Q: What does rev-vdW-DF2//r2SCAN+rVV10 give for NH2 on α-SiO2(0001) (quartz) with 9.7 F/nm² (undissociated, 0.70 molecules/nm²) (remark: not checked against measurements)?
A: The binding energy to the surface (negative if bound) is -0.43 eV.

Q: What does HSE06 give for C on Al's site in GaAlSb2 (space group P-4m2) (an ordered alloy) (remark: spin-orbit coupling matters here, and is left out; this method missed its lab check)?
A: The E(0/+) - E_VBM is 0.73 eV and the E_CBM - E(0/+) is 0.37 eV.

Q: What does harmonic transition-state theory on RPBE//rev-vdW-DF2 give for the reaction Pt(CH3)(Cp)* → Pt(CH3)* + (Cp)* on Pt(111) (remark: an adsorbate's ring lies on the surface, and has nearly left its metal; the saddle has no imaginary mode on a rigid slab)?
A: The lg(k_fwd/s⁻¹) at 200 °C is 10.2, the lg(k_fwd/s⁻¹) at 300 °C is 10.8 and the lg(k_fwd/s⁻¹) at 400 °C is 11.2.

Task: estimate the r²SCAN result for S on O's site next to Zr on Hf's site in monoclinic HfO2 (space group P21/c) (charge +2, on the O site with 3 Hf at 2.04 to 2.14 Å).
Answer: Bader partial charge q on one oxygen atom lying 3.1 Å from the defect center -1.34 e, Bader partial charge q on one hafnium atom lying 3.2 Å from the defect center 2.63 e, mean Bader charge on 3 O atoms at 3.3 Å from the defect centre -1.32 e, net Bader charge of one oxygen atom located 3.4 Å from the center of the defect, for the lower-valued of 2 kinds of site there -1.33 e, net Bader charge of one oxygen atom located 3.4 Å from the center of the defect, for the higher-valued of 2 kinds of site there -1.27 e and Bader partial charge q on one oxygen atom lying 3.8 Å from the defect center -1.28 e

Task: estimate the result of a collision-limit estimate on ωB97M-V//PBE0-D3(BJ) for the gas-phase reaction AlMe2(SiCl3) → AlMe2 + SiCl3 (remark: not checked against measurements).
Answer: common logarithm of an upper bound on the high-pressure-limit rate constant in s⁻¹ at 200 °C -16.5, common logarithm of an upper bound on the high-pressure-limit rate constant in s⁻¹ at 300 °C -10.3 and common logarithm of an upper bound on the high-pressure-limit rate constant in s⁻¹ at 400 °C -6.0

Q: What does HSE06 give for a pair made of a Zn dopant on an In site and a Zn dopant on an In site in bixbyite In2O3 (charge-state-specific ground-state geometry) (remark: the pair may not be bound; not checked against measurements)?
A: The defect relaxation volume in charge state -2 at E_F = E_VBM is -5.0 Å³, the relaxation volume in charge state -2 with the Fermi level at the conduction band minimum is -16.9 Å³, the lowest (most negative or least positive) strain derivative of the formation energy among defect orientations, (001) biaxial tension, charge state -2, Fermi level at the valence band maximum is 52 meV/%, the maximum dE_f/dε over defect orientations for biaxial tensile strain in the (001) plane, q = -2, E_F at the VBM is 58 meV/%, the strain derivative of the defect formation energy for uniaxial stress along [110] (tensile strain positive), charge state -2, E_F at the VBM, minimum over defect orientations is 9 meV/% and the max ∂E_form/∂ε for [110] uniaxial stress, tension positive, maximum taken over orientations, charge state q = -2, ε_F = VBM is 26 meV/%.

Q: What does r2SCAN+rVV10 give for P42/nmc-phase HfO2 whose cation sites are 12.5% Gd and whose O sites are 3.12% vacant, the vacancies compensating the dopant (in-plane lattice fixed to the polar phase's (111) plane at -2% biaxial strain, most stable orientation of this phase, one Hf28Gd4O62 special quasirandom structure) (remark: this method missed its lab check; the tetragonal cell is distorted, and is tetragonal only on average)?
A: The energy relative to the polar orthorhombic Pca2_1 film is -26.7 meV per formula unit.

Task: estimate the rev-vdW-DF2 result for one H atom filling a single Si vacancy 5.0 Å beneath the Ni/Si-terminated (010) facet of NiSi (b<a<c, H to one side of the vacancy, vacancy creation included).
Answer: H z-coordinate relative to the top atoms of the clean slab (positive towards vacuum) -5.06 Å, shift of H from its lattice site 0.94 Å, d_min(H–Ni) 1.66 Å, Bader charge on H -0.20 e and greatest distance moved by a host atom 0.17 Å

Q: What does r2SCAN+rVV10 give for a C atom (bonded to 3 H and N) of intact adsorbed HNEtMe on bare TiN(100) (coverage 0.86 per nm²)?
A: The shortest C–H bond length is 1.09 Å, the max. C-H bond distance is 1.10 Å, the bond distance R(C–N) is 1.47 Å and the height above the topmost non-hydrogen atom of the adsorbate-free surface is 3.0 Å.

Task: estimate the ωB97M-V//r2SCAN+rVV10 result for the reaction Y* + F* + HI(g) → YI* + HF(g) at a top Y atom (originally bonded to 3 O and 3 F) on surface-fluorinated bixbyite Y2O3(111) (F coverage: 3.1 atoms/nm²) (cell area 1.94 nm²) (remark: not checked against measurements; a state may be metastable).
Answer: ΔE of ligand uptake 0.04 eV

Task: estimate the HSE06 result for a pair made of a vacant Ga site and a B dopant on a Ga site in AsGa (charge 0, spin 3/2, about Cs symmetry, nucleus: As with 4 Ga at 2.45 to 2.47 Å, 8.35 Å from the atom with the most spin) (remark: the ground state is unsure).
Answer: net spin within the atom's Voronoi cell 0.040 electrons, s-orbital spin population in the atom's PAW sphere 0.002 electrons and local p-channel spin population (PAW-sphere projection) 0.022 electrons

Q: What does HSE06 (partly with r2SCAN force constants) + T-matrix give for an Ir dopant on an Al site in AlN (charge state -1, 3 unpaired electrons) (remark: not checked against measurements; the defect's scattering is probably a little low; a charged defect's resonance can depend on the cell's size; leaves out scattering by the defect's spin or reorientation)?
A: The lowest phonon scattering resonance frequency (sharp or broad) from phase-shift analysis is 2.0 THz.

Task: estimate the r2SCAN+rVV10 result for the reaction Hf(dmae)3* + F* → Hf vacancy + HfF(dmae)3(g) (dmae = 2-dimethylaminoethoxide) at a top Hf atom (originally bonded to 6 F) on HfF4(100) (cell area 1.52 nm²) (remark: not checked against measurements; a state may be metastable).
Answer: desorption energy of the volatile etch product 4.49 eV

Q: What does HSE06 on r2SCAN geometries give for an O atom (bonded to 1 In and 3 Zn; 3.79 Å from the defect) at an O vacancy holding one H (charge -1; as H on metal; the missing O was bonded to 2 In and 2 Zn; nearest metals Zn at 2.1 Å, In at 2.2 Å, In at 2.3 Å, Zn at 2.8 Å and Zn at 3.0 Å) in amorphous InZnO_x (In/Zn = 1/3) (remark: such values missed their lab check; a learned potential made the glass; it may ionize in a larger cell; metals trap two of the electrons, and in HSE06 such forms are almost never as stable as charge +1; the sign means little, as η is near 1)?
A: The ¹⁷O quadrupolar coupling constant C_Q is -3.92 MHz.

Q: What does PBEsol on HSE06 geometries give for P on N's site next to P on N's site in wurtzite GaN (space group P63mc) (charge +1, spin 1/2, about Cs symmetry, nucleus: P with 4 Ga at 2.23 to 2.29 Å, part of the defect and with the most spin, mean of 2 alike) (remark: this charge is never the stable one)?
A: The net spin within the atom's Voronoi cell is 0.241 electrons.

Task: estimate the RPBE//rev-vdW-DF2 result for the reaction Ni(iPr-amd)2* → Ni(iPr-amd)* + iPr-amd* on Al/Ni-terminated NiAl(110) precovered with 7.3 CH3 per nm² (1.64 nm² cell, iPr-amd: N,N'-diisopropylacetamidinate) (remark: the barrier may be too high, as the path starts above the reactants' lowest state; the clean surface was searched harder than the layer; only an estimate, as no saddle converged; it binds differently on the clean surface).
Answer: E_TS(covered) − E_TS(clean), both relative to the gas phase 3.39 eV

Task: estimate the HSE06 on r2SCAN geometries result for an O atom (bonded to 1 In, 1 Ga and 1 Zn; 3.40 Å from the defect) at interstitial H (charge -1; as H on metal; nearest metals In at 1.9 Å, Ga at 1.9 Å, Zn at 2.6 Å, Ga at 2.8 Å and Zn at 3.1 Å) in a-InGaZnO (In:Ga:Zn = 1:4:1) (remark: such values missed their lab check; a learned potential made the glass; usually not the lowest form at this charge; includes a lasting rearrangement of the glass).
Answer: ¹⁷O quadrupolar coupling constant C_Q 5.86 MHz

Q: What does rev-vdW-DF2 give for an ordered monolayer of the amine C12H27N (R-NH2 → RNH2*, R = dodecyl) on uncoated rutile-phase TiO2(110) (2.61 × 10¹⁴ molecules/cm², 1 per cell) (remark: sensitive to the slab's thickness)?
A: The gauche defect count of the molecular tails is 0 per cell, the average number of molecule–surface bonds is 1 per molecule and the length of the bond between the molecule's nitrogen atom and the surface titanium atom is 2.29 Å.

Task: estimate the rev-vdW-DF2 result for dmbd release from adsorbed Ru(dmbd)(CO)3, Ru(dmbd)(CO)3* → Ru(CO)3* + dmbd*, on Ru(0001) at a NH precoverage of 3.8 nm⁻² (1.59 nm² cell, dmbd: 2,3-dimethylbutadiene) (remark: this method missed its lab check on clean surfaces' barriers; a ligand is bound by another atom than usual; a lower path may have been missed; only an estimate, as no saddle converged).
Answer: forward barrier E_a,fwd, referenced to the adsorbed reactant 1.83 eV

Task: estimate the r²SCAN result for diffusion of the pair of substitutional Cl and a vacancy on Sc sites along the Σ5 (210)[001] symmetric tilt grain boundary in L12 Al3Sc (remark: not checked against measurements; a path might leave an antisite behind; a lower path may exist).
Answer: activation energy for migration along [001] 1.97 eV

Q: What does DD-r2SCAN + one-dimensional multiphonon theory with HSE06 coupling give for a Cr dopant on a B site in BN (space group F-43m) (total magnetic moment 4 μB for q = -1 and 5 μB for q = -2) (remark: such values missed their lab check badly, and real capture can be far faster)?
A: The electron capture cross section by direct multiphonon emission at 300 K for the defect in charge state -1 is 1.4e-17 cm².

Task: estimate the G0W0@ωB97X-D3(BJ)//ωB97X-D3(BJ) result for gaseous SiCl(NMe2)2 (name: chlorobis(dimethylamido)silicon) (remark: not checked against measurements).
Answer: binding energy of the occupied level numbered 13 from the HOMO, degenerate sets counted once 14.5 eV, binding energy of the occupied level numbered 14 from the HOMO, degenerate sets counted once 15.2 eV, binding energy of the occupied level numbered 15 from the HOMO, degenerate sets counted once 15.5 eV, binding energy of the occupied level numbered 16 from the HOMO, degenerate sets counted once 15.8 eV, binding energy of the occupied level numbered 17 from the HOMO, degenerate sets counted once 16.3 eV and binding energy of the occupied level numbered 18 from the HOMO, degenerate sets counted once 17.4 eV

Q: What does r2SCAN+rVV10 give for HNMe2 adsorbed on zinc-blende ZnS(110), with one H2S for each top Zn, a third of them split into SH and H (coverage 0.82 per nm², reacted: C2H8N (with H from the surface, unbound)) (remark: not checked against measurements; the surface is metastable, as it has a lower form; other products may be lower)?
A: The energy of reactive adsorption from the gas phase, negative for exothermic adsorption is -1.27 eV.

Task: estimate the rev-vdW-DF2 result for SiH4 on Ru/Si-terminated RuSi(110) (CsCl type) with 7.2 Cl/nm² precoverage (A = 0.97 nm²) (remark: this method missed its lab check on clean surfaces; the surface itself rearranges; the layer rearranges into a higher form than its reference, and a lower one may exist).
Answer: ΔE_ads (negative for stable adsorption) -0.97 eV